La$_{3}$Ir$_{3}$Zn$_{2}$ (Cmcm); DFT (r2SCAN); colour CIELAB (L*) 79; colour CIELAB (a*) -1; colour CIELAB (b*) 1; colour CIELAB (C*) 2
Ba3LaTa2O9 (P-3m1); DFT (r2SCAN); colour CIELAB (L*) 31; colour CIELAB (a*) -4; colour CIELAB (b*) -10; colour CIELAB (C*) 11
Zr$_{2}$SbAs (P6$_{3}$/mmc); DFT (r2SCAN); colour CIELAB (L*) 74; colour CIELAB (a*) 0.00; colour CIELAB (b*) 0.00; colour CIELAB (C*) 0.00
CaAu$_{8}$Al$_{2}$ (C2/m); DFT (r2SCAN); colour CIELAB (L*) 86; colour CIELAB (a*) -1; colour CIELAB (b*) 4; colour CIELAB (C*) 4
YNiZn$_{2}$ (Cmcm); DFT (r2SCAN); colour CIELAB (L*) 78; colour CIELAB (a*) -1; colour CIELAB (b*) -5; colour CIELAB (C*) 5
Ca$_{2}$YSc (P4mm); DFT (r2SCAN); colour CIELAB (L*) 84; colour CIELAB (a*) -3; colour CIELAB (b*) 13; colour CIELAB (C*) 13
BaSrIrSi (R3m); r²SCAN+rVV10; colour CIELAB (L*) 74; colour CIELAB (a*) -4; colour CIELAB (b*) 5; colour CIELAB (C*) 6
EuAgBi (P6$_{3}$/mmc); r²SCAN+rVV10; colour CIELAB (L*) 78; colour CIELAB (a*) -5; colour CIELAB (b*) 1; colour CIELAB (C*) 5
La4BiSe2S (Imma); r²SCAN+rVV10; colour CIELAB (L*) 56; colour CIELAB (a*) -7; colour CIELAB (b*) -6; colour CIELAB (C*) 9
Pr$_{2}$Zn$_{3}$Ge$_{6}$ (Cmcm); DFT (r2SCAN); colour CIELAB (L*) 79; colour CIELAB (a*) 0.00; colour CIELAB (b*) -3; colour CIELAB (C*) 3
BaAu6Bi2 (Immm); r²SCAN+rVV10; colour CIELAB (L*) 81; colour CIELAB (a*) 0.00; colour CIELAB (b*) 1; colour CIELAB (C*) 1
Sr$_{2}$PdGaN (P2$_{1}$/m); DFT (r2SCAN); colour CIELAB (L*) 65; colour CIELAB (a*) 9; colour CIELAB (b*) 5; colour CIELAB (C*) 10
Y$_{2}$Al$_{3}$Sn$_{4}$ (Cmce); DFT (r2SCAN); colour CIELAB (L*) 85; colour CIELAB (a*) 0.00; colour CIELAB (b*) 0.00; colour CIELAB (C*) 0.00
In3Ga3Sn (R-3); DFT (r2SCAN); colour CIELAB (L*) 95; colour CIELAB (a*) 0.00; colour CIELAB (b*) 0.00; colour CIELAB (C*) 0.00
Pt$_{2}$Cu$_{5}$Au$_{2}$ (C2/m); DFT (r2SCAN); colour CIELAB (L*) 82; colour CIELAB (a*) 1; colour CIELAB (b*) 5; colour CIELAB (C*) 5
Hf$_{2}$NiZn (P4/mmm); DFT (r2SCAN); colour CIELAB (L*) 75; colour CIELAB (a*) 1; colour CIELAB (b*) 0.00; colour CIELAB (C*) 1
CaMgIn (I4/mmm); DFT (r2SCAN); colour CIELAB (L*) 82; colour CIELAB (a*) -4; colour CIELAB (b*) 2; colour CIELAB (C*) 4
FeRh$_{2}$Cu (Fm$\bar{3}$m); DFT (r2SCAN); colour CIELAB (L*) 85; colour CIELAB (a*) 0.00; colour CIELAB (b*) 0.00; colour CIELAB (C*) 0.00
Sc$_{2}$Nb (C2/m); DFT (r2SCAN); colour CIELAB (L*) 82; colour CIELAB (a*) -1; colour CIELAB (b*) 2; colour CIELAB (C*) 3
La$_{2}$RuAl$_{3}$ (P6$_{3}$/mmc); DFT (r2SCAN); colour CIELAB (L*) 80; colour CIELAB (a*) 0.00; colour CIELAB (b*) 0.00; colour CIELAB (C*) 1
Pt$_{5}$P$_{2}$ (C2/c); DFT (r2SCAN); colour CIELAB (L*) 78; colour CIELAB (a*) 1; colour CIELAB (b*) 2; colour CIELAB (C*) 2
Sr$_{2}$AlSn$_{2}$ (Ibam); DFT (r2SCAN); colour CIELAB (L*) 69; colour CIELAB (a*) 0.00; colour CIELAB (b*) -10; colour CIELAB (C*) 10
Sr$_{4}$Au$_{2}$In$_{5}$ (P2/m); DFT (r2SCAN); colour CIELAB (L*) 82; colour CIELAB (a*) 1; colour CIELAB (b*) 12; colour CIELAB (C*) 12
MoCrAl (I4mm); DFT (r2SCAN); colour CIELAB (L*) 80; colour CIELAB (a*) -3; colour CIELAB (b*) 4; colour CIELAB (C*) 5